Computed values

crystal & space group & case & functional & density of states effective mass of holes calculated with the HSE06 hybrid functional [mₑ] \\
\hline
orthorhombic Mg$_{6}$ZnAlSbTe$_{7}$ & No. 31 & - & HSE06 with spin-orbit coupling where it matters, at 300 K & 0.46 \\
Cd2BeTe3 & Cmc21 & carriers: holes & HSE06 with spin-orbit coupling where it matters, at 300 K & 0.44 \\
CdSiP$_{2}$ chalcopyrite & - & - & HSE06 with spin-orbit coupling where it matters, at 300 K & 0.44 \\
triclinic AgGaSi$_{3}$H$_{2}$Br$_{3}$ & No. 2 & carriers: holes & HSE06 with spin-orbit coupling where it matters, at 300 K & 1.29 \\